DFT results

Nb-Cr compound Nb₆Cr₇ (R3̄m, rhombohedral), (101̄1) slab, 12.5 Å film
functional: hybrid DFT (HSE06)
calculated electronic band gap: 0.00 eV

RhIrB2O6 (R-3), Pt substituting for Ir, 1 in 4
functional: DFT-PBEsol
substitutional energy: 1.32 eV

Cu3Au5In (Imm2)
functional: PET-MAD-S 1.6 (machine-learned potential)
Hill-averaged shear modulus G_H: 20.21 GPa
VRH-averaged elastic modulus E: 57.25 GPa
maximum zone-centre vibrational frequency of the computational cell: 169.3 cm-1
mixing enthalpy with respect to I4/mmm Cu₈In and I4/mmm Au₈In: -17.68 meV atom⁻¹
VRH Poisson's ratio: 0.416
longitudinal wave velocity of the polycrystalline aggregate: 3.095 km/s

Sc-Zr-In compound ScZr₉In₂ (P4/mmm, tetragonal), Cd-on-In substitution (CdIn), 1 in 8
functional: DFT (r2SCAN)
substitutional energy: 0.78 eV

KAgF4 (I4/mcm), Cd substituting for Ag, 1 in 4
functional: hybrid DFT (HSE06)
remark: doubtful: two programs disagree under PBEsol
average distance from the dopant site to its 4 nearest neighbors: 2.008 Å

pyroxene-type iron metagermanate(0 0 1) surface, 10.0 Å film
functional: hybrid DFT (HSE06)
remark: doubtful: it includes the strain energy of another functional's geometry
surface energy σ: 1.01 J/m2

CsYbI₃ (cesium ytterbium iodide) (Pnma, orthorhombic), (0 0 1) slab, 4.2 Å film
functional: DFT-PBEsol
⟨d_NN⟩: 3.144 Å
separation of the film's two opposite outermost atomic planes: 2.815 Å
min. internuclear distance: 2.960 Å

SrAg3Al2 (P6/mmm), In substituting for Ag, 1 in 18
functional: PET-OMAD-S (machine-learned potential)
substitutional energy: 0.16 eV

V-Os compound VOs (Pm3̄m, cubic), neutral vacant vanadium site (Va_V), 32-atom cell
functional: DFT-PBEsol
DOS near E_F (about ±0.4 eV): 1.068 states/eV per atom

AlCa₂GeP (P2₁/m, monoclinic), neutral vacant Al site (VAl), 30-atom cell, from the pure elements
functional: r2SCAN+D3(BJ)-ATM
formation energy E_f: 2.07 eV

silicon carbide (SiC), P-on-Si substitution (PSi) in a sheet, 2.78% P
functional: hybrid DFT (HSE06)
calculated widest DOS gap near the Fermi level E_F: 2.169 eV
calculated gap between the highest occupied and lowest unoccupied levels: 0.955 eV
total magnetization of the cell: 1 μB
largest atomic spin magnetic moment: 0.157 μB

CsCu4Se3 (P4/mmm), neutral Se vacancy (8-fold site), 32-atom cell, from the pure elements
functional: PET-MAD-S 1.6 (machine-learned potential)
formation energy E_f: 1.51 eV

Ca₃HfZr₂N₆ (calcium hafnium zirconium nitride) (C2/m, monoclinic), (1 0 0) slab, 7.0 Å film
functional: DFT (r2SCAN)
E_vac − E_CBM: 2.16 eV

La₄GaSb (lanthanum gallium antimonide) (C2/c, monoclinic), (1 0 0) slab, 8.2 Å film
functional: DFT-PBEsol
DOS near E_F (about ±0.2 eV): 1.335 states/eV per atom

WMo₂VSe₈ (tungsten molybdenum vanadium selenide) (P3m1, trigonal)
functional: HSE03
largest atomic spin magnetic moment: 1.237 μB

Ti-Ir-Au compound Ti₄IrAu (P4/mmm, tetragonal), Cu-on-Ir substitution (CuIr), 1 in 4
functional: DFT (r2SCAN)
length of lattice vector a: 3.026 Å
lattice parameter c: 10.58 Å
average distance from the dopant site to its 8 nearest neighbors: 2.668 Å
volume change per atom: -0.070 %

Ni₄CaAsP₂ (P4/mmm, tetragonal), neutral P antisite on the As site (PAs), 32-atom cell, from the pure elements
functional: DFT (r2SCAN)
formation energy E_f: -0.75 eV

Pd₁₂SnBiAs₂ (palladium tin bismuth arsenide) (P2/m, monoclinic)
functional: SCAN+rVV10
remark: doubtful: it includes the strain energy of another functional's geometry
enthalpy of formation: -0.28 eV per atom

YNi3Si2 (P63/mmc)
functional: DFT-PBEsol
DOS near E_F (about ±0.4 eV): 0.591 states/eV per atom

Y2ScTe2 (P4/mbm), (101) surface, 12.4 Å film
functional: HSE12s
WF: 3.24 eV

Ag-Cu compound Ag₇Cu₃ (P4/mmm, tetragonal), (1 1 0) slab, 8.1 Å film
functional: PET-MAD-S 1.6 (machine-learned potential)
surface energy σ: 1.15 J/m2

La-Pd-Zn-In compound La₂Pd₄Zn₃In (P4̄m2, tetragonal), neutral vacant La site (VLa), 30-atom cell, from the pure elements
functional: DFT (r2SCAN)
formation energy E_f: 3.70 eV

Cd₂HgSSe₂ (P1, triclinic)
functional: hybrid DFT (HSE06)
cell volume per atom: 27.9 Å³/atom

AgCdInSe₃ (silver cadmium indium selenide) (Cm, monoclinic), (0 1 0) slab, 4.3 Å film
functional: hybrid DFT (HSE06)
VBM depth below vacuum: 6.03 eV